First-principles data

When the reaction O-Zr(NEtMe)3* + H2O + H2O → O-Zr(NEtMe)2(OH)* + HNEtMe + H2O (co-reactant's ligand exchange; following O-H* + Zr(NEtMe)4 → O-Zr(NEtMe)3* + HNEtMe; the grafted Zr is bonded to one O and one OH of the surface) on α-cristobalite SiO₂(101) at a hydroxyl coverage of 4.9 nm⁻² (one OH per silanol Si) (A_cell = 1.63 nm²) is calculated with r2SCAN+rVV10 (remark: other bonds change too), the lower bound on the magnitude of the unstable-mode frequency at the transition state is 661 cm-1. When the 15 O atoms (those within 4 Å of the defect) at an O vacancy holding two H (charge 0; as two H on metals; the missing O was bonded to 1 In and 2 Ga; nearest metals Ga at 1.9 Å, Ga at 2.0 Å, In at 2.5 Å, In at 3.1 Å and In at 3.3 Å) in amorphous In-Ga oxide (In:Ga = 2:1) is calculated with DFT (r2SCAN) (remark: not checked against measurements; a learned potential made the glass), the site-averaged initial-state O 1s CLBE shift relative to the same sites without the defect is 0.01 eV. We ran TASK on an extra hydrogen atom in an interstitial position near the boundary between HfO₂/SiO₂ and the (001) face of Si₀.₇₅Ge₀.₂₅ strained to match silicon (1.4 Å into the amorphous SiO2 from interface 4, the lower (001) face of Si0.75Ge0.25 against SiO2, bonded to 1 Si at charge +1, bonded to 1 Si at charge -1) (remark: one site in one model; its rebonding leaves an atom further out short of a bond; the same calculation in HSE06 missed its lab check) and found that its spacing of the (q/q−1) and (q+1/q) charge transition levels, U_eff = ε(q/q−1) − ε(q+1/q), at q = 0 is 0.58 eV. When the reaction CCHCHCHO* → CHCHCHC* + O* on Pt(111) is calculated with rev-vdW-DF2 (remark: not checked against measurements), the energy change of the surface reaction, each species adsorbed on its own is 0.49 eV. When a substrate-free ZrO₂ film 8 cation layers thick, cut parallel to the (112) plane of the tetragonal P42/nmc crystal (Miller indices refer to a 3.6 × 3.6 × 5.2 Å cell, 3 O per 37 Å² cell on each surface replaced by 2 F each) is calculated with LDA on r2SCAN+rVV10 geometries (remark: not checked against measurements; the bare film is only metastable; it may have no barrier to the lower form; only metastable), the substitution energy per O replaced with 2 F, relative to the clean slab, with HF as reactant and H₂O as by-product (negative if exothermic) is -2.297 eV. When HBr adsorbed on Al-terminated Al₃Ta(110) precovered with 7.2 Br per nm² (slab cell with a surface area of 1.4 nm²) is calculated with r2SCAN+rVV10//rev-vdW-DF2 (remark: the same calculation in rev-vdW-DF2 missed its lab check on clean surfaces; the surface itself rearranges; the layer has a lower arrangement that the search missed; may include a further rebuilding of the surface), the energy of adsorption (negative = exothermic) is -0.25 eV and the shift in adsorption energy vs. the clean surface (positive if weaker) is 0.05 eV. We ran TASK on interstitial oxygen near the interface between amorphous HfO₂ and the underlying amorphous InGa₃Zn₂O₈ (2.5 Å from interface 1 inside amorphous HfO₂, coordinated by 2 Hf + 1 O in the +2 charge state and by 3 Hf + 1 Zn in the -2 state) (remark: one site in one model; a metastable level in HSE06; includes a wider rearrangement of the stack; the defect moves or rebonds away from this site; the same calculation in HSE06 missed its lab check) and found that its defect level (-1/-2) above E_V of a-InGa₃Zn₂O₈ is 1.14 eV. When an O atom (neighbours Ga at 1.85 Å (which has 4 O), Ga at 1.91 Å (5 O), Ga at 1.97 Å (4 O)) in amorphous oxide of In and Ga in the atomic ratio 1:5 (no defects, quench #2, broadening = 1 eV, energy calibrated to expt. ZnO peak) is calculated with r2SCAN with half a core hole (remark: such values missed their lab check; a learned potential made the glass), the O K-edge onset energy (σ = 0.25 Mb) is 532.79 eV, the E_centroid (O K-edge XAS, 528–548 eV) is 539.05 eV, the O K-edge XAS peak position (1st of 3 peaks) is 535.6 eV, the O K-edge photoabsorption peak location (no. 2 of 3) is 544.4 eV and the hν at O K-edge XAS peak 3 of 3 is 547.2 eV. When an In atom (bonded to 6 O; 2.74 Å from the defect) at interstitial H (charge +1; as a hydroxyl; nearest metals In at 2.7 Å, In at 2.7 Å, In at 2.7 Å, In at 3.2 Å and In at 3.2 Å) in In-Ga-Zn oxide (amorphous, 10:1:1 metal atomic ratio) is calculated with DFT (r2SCAN) (remark: not checked against measurements; a learned potential made the glass; the structure isn't a minimum in HSE06; without the cell's charged background, about 0.2 eV higher per unit of positive charge; with the core hole its sign may differ), the initial-state In 1s core-level shift (CLS) from the mean In binding energy in the defect-free film is -0.15 eV and the initial-state contribution to the In 1s binding energy shift, referenced to the same atom with no defect present is 0.42 eV. We ran LAK on r2SCAN geometries on an O atom (bonded to 1 Ga and 2 Zn; 3.68 Å from the defect) at an O vacancy with one H 2.5 Å away (charge -1; as H on metal; the missing O was bonded to 1 Ga and 3 Zn; the metals nearest to the vacant site are Ga at 1.6 Å, Zn at 1.6 Å, Zn at 1.7 Å, Zn at 2.5 Å and Ga at 3.2 Å) in amorphous oxide of Ga and Zn in the atomic ratio 1:5 (remark: such values missed their lab check; a learned potential made the glass; metals trap two of the electrons, and in HSE06 such forms are almost never as stable as charge +1) and found that its ¹⁷O quadrupole coupling constant (C_Q) is 4.97 MHz. We ran r2SCAN+rVV10 on a substrate-free Hf₀.₅Zr₀.₅O₂ film 6 cation layers thick, cut parallel to the (001) plane of the tetragonal P42/nmc crystal (Miller indices referred to a 3.6 × 3.6 × 5.2 Å cell, alternating Hf and Zr planes, 2 O each replaced by 2 F per surface per 26 Å² cell) (remark: not checked against measurements; it may have no barrier to the lower form; only metastable) and found that its average surface M–O_2c bond length is 1.94 angstrom and its average net atomic charge (Bader) of surface oxygen with 2 cation neighbors is -1.15 e. We ran HSE06 on r2SCAN geometries on bulk GaN (P63mc) in which mercury occupies 6.25% of the gallium positions (impurity density 2.7×10²¹ cm⁻³) (periodic neutral impurities, r2SCAN lattice of the undoped host, spin-orbit coupling neglected) (remark: not checked against measurements; the valence band edge is ill-defined) and found that its change in energy with doping of the lowest level split from the top of the valence band, for minority spin is -0.169 eV, its minority-spin spectral weight of the lowest VBM sublevel is 68 %, its doping-induced energy shift of the second-lowest VBM sublevel, minority spin is 1.385 eV and its minority-spin spectral weight of the second-lowest level of the split valence band edge is 22 %. When a Ga vacancy adjacent to a B substitutional on Ga in zinc blende gallium arsenide (charge 0, spin 3/2, about Cs symmetry, nucleus: As with 1 B at 2.16 Å and 3 Ga at 2.49 Å, 3.47 Å from the atom with the most spin) is calculated with PBEsol on HSE06 geometries (remark: the ground state is unsure; not a gapped ground state in this method; the isotropic part lacks core polarization; in a test radical the isotropic part was over 25% off the all-electron value), the A_iso(⁷⁵As) is 22.6 MHz and the ⁷⁵As anisotropic hyperfine constant b (A∥ = a + 2b) is 4.73 MHz. When an As substitutional on Pb in galena (lead sulfide) is calculated with r2SCAN+rVV10, the nearest-neighbour As–S distance, charge state +1 is 2.30 angstrom and the As off-site displacement, q = +1 is 0.45 angstrom. We ran HSE06-D3(BJ)//r2SCAN+rVV10 with a CCSD(T) cluster correction on the reaction GeCl3* + H* → GeCl2* + HCl(g) (elimination from an adsorbed fragment; the group's Cl leaves with the other site's H) at the two atoms of one dimer (Si-GeCl3 and Si-H) on otherwise H-terminated Si(001)-(2×1) (A_cell = 2.36 nm²) (remark: not checked against measurements; the path ends above the lowest product, and the step's own rise may be far lower; the path's product lies well above the lowest; the saddle may be that of another motion) and found that its overall kinetic barrier (largest E_later − E_earlier over all pairs of states, counting desorption) is 3.25 eV. When a native O interstitial adjacent to an Al substitutional on Y in cubic yttrium oxide (Ia-3) (charge +2, C1 symmetry, local vibrational mode: the 3rd highest of 3) is calculated with DFT (r2SCAN) (remark: its lab check passed, but had no case like this; may lie within the host's longitudinal optical band), the harmonic ¹⁶O → ¹⁸O isotope shift for the defect O atom is -6.2 cm-1. We ran r2SCAN+rVV10 on 4-atom iron cluster on the (110) surface of tantalum (most favorable adsorption geometry found, cluster unreacted with the surface) (remark: this method missed its lab check) and found that its energy per atom to break the cluster up completely into isolated adatoms on the surface is 0.18 eV, its dissociation energy for loss of one atom as an isolated adatom is 0.23 eV, its formation energy per metal atom (reference: bulk metal) is 0.34 eV, its average binding energy per atom of the supported cluster, free-atom reference (positive = bound) is 4.54 eV and its reaction energy for dissociation into adsorbed fragments of 2 and 2 atoms is 0.40 eV. We ran harmonic transition-state theory on rev-vdW-DF2 on the elementary step cyclo[C(CH₂CH₃)CH(O)CHCHCH]* + O* -> cyclo[C(CHCH₃)CH(O)CHCHCH]* + OH* on the Rh(100) surface (remark: this method missed its lab check on barriers) and found that its log₁₀(k_1/s⁻¹), forward step, per site with θ = 1 for each adsorbed reactant, T = 200 °C is 3.8, its log₁₀(k_1/s⁻¹), forward step, per site with θ = 1 for each adsorbed reactant, T = 300 °C is 5.3, its log₁₀(k_1/s⁻¹), forward step, per site with θ = 1 for each adsorbed reactant, T = 400 °C is 6.4 and its common logarithm of the rate constant of the back reaction in s⁻¹ per site, at 300 °C and unit coverages is 3.9. We ran DFT (r2SCAN) on an O vacancy adjacent to a Si substitutional on Hf in m-hafnium oxide (3-fold Hf-coordinated O site, mean distance 2.08 Å, total magnetic moment 0 μB for q = +2 and 1 μB for q = +1) (remark: one charge is never the lowest (negative U); the host also self-traps holes; such values missed their lab check) and found that its PL FWHM (0 K, hole capture, initial charge +1) is 0.49 eV. We ran DD-PBE0 on HSE06 geometries on a Ti substitutional on Al adjacent to a C substitutional on N in wurtzite aluminum nitride (charge +1, spin 1/2, about C3v symmetry, nucleus: Al with 4 N at 1.89 to 1.90 Å, 4.32 Å from the atom with the most spin, mean of 6 alike) (remark: the sign means little, as η is near 1) and found that its ²⁷Al quadrupolar coupling constant is 1.20 MHz. We ran r2SCAN on r2SCAN+rVV10 geometries on a surface Ti atom (bonded to 8 Si, and to Cl of the adsorbate; 0.1 Å above the adsorbate-free surface's top heavy atom; one of 2 alike) beside reacted MoOCl4 (split into Cl2Mo (on Si and Ti), O (on Si and Ti) and 2 × Cl (on Ti)) on bare C54-TiSi2(001) (coverage 0.64 per nm²) (remark: the thin slab distorts; the surface is metastable, as it has a lower form; other products may be lower) and found that its Bader atomic charge q(Ti) in the electronic ground state is 1.39 e and its Bader charge of Ti with the core hole (hole charge included) is 0.99 e. We ran hybrid DFT (HSE06) on a Ga vacancy adjacent to a Be substitutional on Ga in alpha-gallium nitride (charge -1, spin 3/2, about C1 symmetry, nucleus: Ga with 4 N at 1.92 to 1.95 Å, 5.23 Å from the atom with the most spin) and found that its ⁶⁹Ga quadrupole coupling constant is 9.74 MHz, its EFG asymmetry parameter η is 0.77, its atomic spin population (Voronoi partitioning) is -0.005 electrons, its N_s↑ − N_s↓ in the atom's PAW sphere is -0.006 electrons, its local p-channel spin population (PAW-sphere projection) is -0.011 electrons and its atomic d spin population ρ_d (PAW sphere) is 0.009 electrons. When an O vacancy near the interface of SiO₂ on relaxed Si₀.₇₅Ge₀.₂₅(001) (site in the amorphous SiO₂ film, 3.1 Å off interface 1, CN = 2 (Si)) is calculated with hybrid DFT (HSE06) (remark: one site in one model; one charge is only metastable; not converged with the cell's size; this method missed its lab check; includes rebonding), the ΔQ (+2/0) is 14.7 amu^½ Å. We ran DFT (r2SCAN) on an O atom (neighbours Zn at 1.96 Å (which has 4 O), Zn at 2.00 Å (5 O), In at 2.14 Å (4 O), In at 2.42 Å (6 O)) in amorphous In-Zn oxide (In:Zn = 2:1) (defect-free, quenched sample 7) (remark: not checked against measurements; a learned potential made the glass) and found that its initial-state O 1s core-level shift (CLS) from the mean O binding energy in the defect-free film is 0.07 eV.